Simulation summary

With GGA-PBEsol, we obtain for YAgRb2F6 (Fm-3m) an optical absorption threshold at 10 per micron of 6.312 eV, a reflectance at 589 nm of 4.846 %, an index of refraction at 589 nm of 1.565, a k at 589 nm of 0.000, an index of refraction at 193 nm of 1.890 and a k at 193 nm of 0.193. With GGA-PBEsol, we obtain for SnHf3Cd4O12 (P-1) an optical absorption threshold at 10 per micron of 3.638 eV, a reflectance at 589 nm of 16.87 %, an index of refraction at 589 nm of 2.394, a k at 589 nm of 0.002, an index of refraction at 193 nm of 2.364 and a k at 193 nm of 1.423. Calculations on LaY5Sc2O12 (P1) (at 6 GPa) with r²SCAN yield an optical absorption threshold at 10 per micron of 5.505 eV, a reflectance at 589 nm of 11.54 %, an index of refraction at 589 nm of 2.029, a k at 589 nm of 0.000, an index of refraction at 193 nm of 2.729 and a k at 193 nm of 0.733. With PBE0, we obtain for Al5InSbAs5 (P3m1) (at a pressure of 2 GPa) an optical absorption threshold at 10 per micron of 3.725 eV, a reflectance at 589 nm of 25.15 %, an index of refraction at 589 nm of 3.012, a k at 589 nm of 0.002, an index of refraction at 193 nm of 2.164 and a k at 193 nm of 2.953. Calculations on 4H-SnS2 (at a pressure of 6 GPa) with TASK yield an optical absorption threshold at 10 per micron of 2.962 eV, a reflectance at 589 nm of 24.03 %, an index of refraction at 589 nm of 2.923, a k at 589 nm of 0.002, an index of refraction at 193 nm of 3.203 and a k at 193 nm of 1.604. In the lab, SnS2 (P-3m1) at ambient pressure shows a refractive index of 2.16 (at 589 nm, least principal value). With r²SCAN, we obtain for TlAgMnSnI6 (R3) an optical absorption threshold at 10 per micron of 2.477 eV, a reflectance at 589 nm of 24.09 %, an index of refraction at 589 nm of 2.928, a k at 589 nm of 0.001, an index of refraction at 193 nm of 1.539 and a k at 193 nm of 1.222. Calculations on AsF3 (Ama2) with rev-vdW-DF2 yield an optical absorption threshold at 10 per micron of 5.516 eV, a reflectance at 589 nm of 6.387 %, an index of refraction at 589 nm of 1.676, a k at 589 nm of 0.000, an index of refraction at 193 nm of 1.524 and a k at 193 nm of 0.969. With GGA-PBEsol, we obtain for NaGaTe2 (P-4m2) (+0.5% biaxial strain in the (001) plane) an optical absorption threshold at 10 per micron of 2.279 eV, a reflectance at 589 nm of 27.65 %, an index of refraction at 589 nm of 3.188, a k at 589 nm of 0.290, an index of refraction at 193 nm of 1.416 and a k at 193 nm of 2.123. With r2SCAN+D3(BJ), we obtain for CO2 (R-3c) (at 1 GPa) an optical absorption threshold at 10 per micron of 8.292 eV, a reflectance at 589 nm of 5.098 %, an index of refraction at 589 nm of 1.583, a k at 589 nm of 0.000, an index of refraction at 193 nm of 1.822 and a k at 193 nm of 0.000. In experiments on CO2 (solid, Pa-3) at ambient pressure, the refractive index is 1.41 (at 589 nm). Calculations on chalcopyrite AgAlSe2 (I-42d) (-0.8% uniaxial strain along [110]) with r²SCAN yield an optical absorption threshold at 10 per micron of 3.297 eV, a reflectance at 589 nm of 21.81 %, an index of refraction at 589 nm of 2.748, a k at 589 nm of 0.107, an index of refraction at 193 nm of 2.497 and a k at 193 nm of 1.602. Experimentally, unstrained AgAlSe2 (chalcopyrite, I-42d) has a refractive index of 2.47. With GGA-PBEsol, we obtain for PtRaCl6 (R-3m) an optical absorption threshold at 10 per micron of 2.313 eV, a reflectance at 589 nm of 23.52 %, an index of refraction at 589 nm of 2.864, a k at 589 nm of 0.224, an index of refraction at 193 nm of 1.878 and a k at 193 nm of 0.353. With HSE, we obtain for Ag3K3SbAs (R3m) (at a pressure of 4.5 GPa) an optical absorption threshold at 10 per micron of 2.190 eV, a reflectance at 589 nm of 31.41 %, an index of refraction at 589 nm of 3.509, a k at 589 nm of 0.367, an index of refraction at 193 nm of 1.205 and a k at 193 nm of 1.479.